Simulation summary

In2GeS [I-42d] by MACE-MPA-0 (machine-learned potential) -> elastic constant C44 20.03 GPa, max. Γ phonon freq. (computed cell) 233.2 cm^-1, Poisson's ratio (Voigt–Reuss–Hill average) 0.353, v_L (polycrystal) 3.775 km/s, transverse acoustic velocity v_T in polycrystalline form 1.799 km/s, elastic Debye temperature θ_D 197.3 K
RbLiNa₂SeS [Imm2] by GGA-PBEsol (remark: without LO-TO splitting) -> highest optical phonon frequency at Γ 339 cm^-1